LuCo₂Ge₂ (I4/mmm, tetragonal), Ga-for-Ge substitution, 1 in 10 by r2SCAN+SOC -> ΔE_sub 0.3 eV
BaMgAsH (P4/nmm, tetragonal) by DFT (r2SCAN) -> atomic volume 23 A^3/atom